Crystal  Space group  Case  Functional  Remark  Result
orthorhombic Mg1 Nb2 S4(001) slab  Pnnm, No. 58  5.0 Å thick  HISS  -  ionization potential 5.10 eV
LiGaSi  F-43m  (110) surface, 22.6 Å film  DFT (r2SCAN)  -  E_vac − E_F 4.09 eV
rhombohedral Ag1 Al1 Au4 Zn2  R-3m, No. 166  neutral Al-on-Ag antisite, 32-atom simulation cell  DFT (r2SCAN)  -  mean density of states in a window of roughly ±0.4 eV centred on E_F 0.248 states/eV per atom
orthorhombic Al1 Fe2 Pt3(010) slab  Cmmm, No. 65  17.5 Å thick  DFT-PBEsol  -  surface energy γ 2.15 J/m²
orthorhombic Ag5 Mg1 Pd6  Cmmm, No. 65  -  MS0  doubtful: it includes the strain energy of another functional's geometry  E_f -0.16 eV/atom
tetragonal Ir1 Ni1 Si1  P4/nmm, No. 129  neutral Ir-on-Ni antisite, 24 atoms per supercell, pure elements as reference  MACE-MPA-0 (machine-learned potential)  -  ΔE_f 0.55 eV
orthorhombic Ge6 Mo1 Nb2  C222, No. 21  -  PBEsol+DMFT  -  theoretical band gap 0.00 eV
trigonal Bi2 N1 Ti6(0001) slab  P-3m1, No. 164  9.6 Å thick  HISS  -  E_vac − E_F 4.03 eV
monoclinic Mg1 Te3 Zn2(010) slab  Cc, No. 9  19.8 Å thick  optPBE-vdW  -  electron affinity (EA) 3.77 eV
HfGeSiN4  Cm  neutral Si vacancy (4-fold site), 28-atom cell  DFT-PBEsol  doubtful: the moment doesn't fit the electron count, so bands are partly filled on this k-mesh  net spin magnetic moment per cell 1.027 μB; largest atomic spin magnetic moment 0.526 μB
cubic Ir1 Sc2  Fd-3m, No. 227  Ti substitutional on Sc (6-fold site), 1 out of 16  DFT (r2SCAN)  -  cell parameter a 12.23 angstrom; average of the 6 shortest interatomic distances from the doping site 2.619 angstrom; change in cell volume per atom -1.115 %
M-YNbO4  -  Mn substitutional on Nb, 1 out of 4  DFT (r2SCAN)  -  substitutional energy 5.31 eV